unsupported (011) nanosheet comprising 6 cationic layers of orthorhombic Pca21-HfO2, polar c axis, F⁻ adsorption on the positive face and F-for-O substitution on the negative face, 1 of each per 37 Å² surface cell | r2SCAN+rVV10 (remark: the same calculation in HSE06 missed its lab check; the k-mesh can miss a band edge) | ionization energy from the bulk VBM at the positive polar surface 8.69 eV | ionization energy from the bulk VBM at the negative polar surface 6.72 eV
vacuum-separated ZrO2 (100) slab containing 8 cation planes and constructed from the tetragonal structure (space group P42/nmc), reference cell for hkl: 3.6 × 3.6 × 5.2 Å, adsorbate loading per face: 3 HF per 37 Å² | one-shot HSE06 on r2SCAN+rVV10 orbitals and geometries (remark: this method missed its lab check; it may have no barrier to the lower form; sensitive to the arrangement of H; only metastable; the k-mesh can miss a band edge) | ionization energy (IE) from the bulk VBM to the higher of the two faces' vacuum levels 8.57 eV | bulk-based ionization potential (IP) of the surface with lower E_vac 8.24 eV
unsupported (001) nanosheet comprising 12 cationic layers of orthorhombic Pca21-Hf0.5Zr0.5O2, P along c, Hf and Zr ordered on alternate planes, 1×2 in-plane supercell, transfer of 1 O²⁻ per 53 Å² from the negative side to the positive side | r2SCAN+rVV10 (remark: the same calculation in HSE06 missed its lab check; the k-mesh can miss a band edge) | ionization energy from the bulk VBM at the positive polar surface 7.58 eV | ionization energy from the bulk VBM at the negative polar surface 7.75 eV